Calculated properties

Within r2SCAN+rVV10, monoclinic ThPu2Se3 [No. 12] is found to have a plasma frequency of 1.18 eV, a rms Fermi velocity of 1.56 ×10⁵ m/s, a resistivity times mean free path of 63.0 ×10⁻¹⁶ Ω m², a lowest plasma frequency of 0.98 eV, a highest plasma frequency of 1.39 eV and a resistivity times mean free path along best axis of 48.2 ×10⁻¹⁶ Ω m².
Within DFT (r2SCAN), orthorhombic CuNiGeS4 [No. 74] is found to have a plasma frequency of 1.79 eV, a rms Fermi velocity of 2.73 ×10⁵ m/s, a resistivity times mean free path of 45.8 ×10⁻¹⁶ Ω m², a lowest plasma frequency of 1.55 eV, a highest plasma frequency of 1.92 eV and a resistivity times mean free path along best axis of 37.7 ×10⁻¹⁶ Ω m².